When WInAl2 in I4/mmm, #139 is calculated with HSE06 hybrid DFT (remark: doubtful: the cell is unstable against strain in DFT), the elastic stiffness constant C11 is 109.7 GPa, the elastic stiffness constant C12 is 251.2 GPa, the elastic stiffness constant C13 is 79.86 GPa, the elastic stiffness constant C33 is 257.2 GPa and the elastic stiffness constant C44 is 68.49 GPa.

When Sn3WSSe7 in Pm is calculated with r2SCAN+rVV10, the theoretical density is 6.248 g/cm^3, the average nearest-neighbor distance ⟨dNN⟩ is 2.601 Å, the a-axis length is 6.559 Å, the unit-cell parameter b is 3.661 Å, the cell parameter along the c axis is 12.65 Å and the lattice parameter β (conventional cell) is 100.4 deg.

When VGa in Cmcm (-0.75% biaxial strain in the (001) plane) is calculated with DFT (PBEsol), the frequency of the lowest Γ-point optical mode (negative values denote imaginary frequencies) is 48.93 cm-1.

When Sn2S3 in C2/m, #12 is calculated with BEEF-vdW, the N(E) within ~0.4 eV of EF is 0.429 states/eV per atom and the max. Γ phonon freq. (computed cell) is 276.4 cm-1.